Calculated properties

Task: estimate the rev-vdW-DF2 result for Mo(CH2CHCH2)(ads) → Mo(CH2CCH2)(ads) + H(ads) on the Mo(111) surface (remark: this method puts whole depositions too far uphill).
Answer: reaction energy with each species adsorbed separately -0.04 eV

Task: estimate the DFT-HSE06 result for F on O's site in amorphous In-Zn oxide (In:Zn = 1:5) (at an O site originally bonded to Zn at 1.94 Å, Zn at 1.94 Å, Zn at 2.03 Å, Zn at 2.14 Å, Fermi level at the conduction band minimum, against ½F2 and ½O2) (remark: a learned potential made the glass; not checked against measurements; one site in one model).
Answer: defect formation energy E^f[X^q] for q = +1 -1.59 eV and defect formation energy E^f[X^q] for q = -1 0.00 eV

Q: What does DFT-HSE06 give for indium on a lattice site in c-silicon (most stable geometry for each charge state)?
A: The relaxation volume in charge state 0 is 12.0 Å^3, the rate of change of formation energy with (001) in-plane biaxial tensile strain at charge 0 is -92 meV/%, the rate of change of the formation energy with uniaxial-stress tensile strain along [110], q = 0, lowest value over orientations is -69 meV/% and the strain sensitivity of the defect formation energy under [110] uniaxial tensile stress, signed maximum over orientations (q = 0) is -17 meV/%.

Q: What does one-shot HSE06 on r2SCAN+rVV10 orbitals and geometries give for a vacuum-separated HfO2 (100) slab containing 8 cation planes and constructed from the tetragonal structure (space group P42/nmc) (reference cell for hkl: 3.6 × 3.6 × 5.2 Å, adsorbate loading per face: 1 H2O per 37 Å²) (remark: not checked against measurements; it may have no barrier to the lower form; sensitive to the arrangement of H; only metastable; the k-mesh can miss a band edge)?
A: The electron affinity (EA) from the bulk conduction band minimum, higher-vacuum-level face is 2.25 eV and the depth of the bulk conduction band minimum below vacuum on the lower-vacuum-level side is 1.14 eV.